DFT results

## Hf3Nb3Si2 in R32
PBEsol results
formation enthalpy: -0.3 eV/atom

## Cr2Mn2O7 in Fdd2
PBE+U results
formation enthalpy: -1.9 eV/atom

## CdCo3O4 in P3m1
PW91 results
remark: not the ground state
formation enthalpy: -0.8 eV/atom

## TiGeSi2O8 in Immm
AM05 results
remark: doubtful: it includes the strain energy of another functional's geometry
formation enthalpy: -2.5 eV/atom

## MgPbSe2 in R-3m
r2SCAN results
remark: doubtful: it includes the strain energy of another functional's geometry
formation enthalpy: -1.0 eV/atom

## low-temperature monoclinic BaBiO3 in P21/c
MACE-MPA-0 (machine-learned potential) results
formation enthalpy: -2.0 eV/atom

## Fe4CoNi3 in I4/mmm
r2SCAN results
remark: doubtful: it includes the strain energy of another functional's geometry
formation enthalpy: -0.1 eV/atom

## WHfS2Se2 in P3m1
rev-vdW-DF2 results
formation enthalpy: -1.0 eV/atom

## HfSSe in P63mc
PBE+D3(BJ) results
formation enthalpy: -1.3 eV/atom

## RuPbGeTaO6 in F-43m
WC results
formation enthalpy: -1.6 eV/atom

## Mg3CdF8 in P2/m
PBE results
formation enthalpy: -3.3 eV/atom

## NaLiBi2Se4 in P4mm
PBEsol+D3 results
remark: doubtful: it includes the strain energy of another functional's geometry
formation enthalpy: -0.7 eV/atom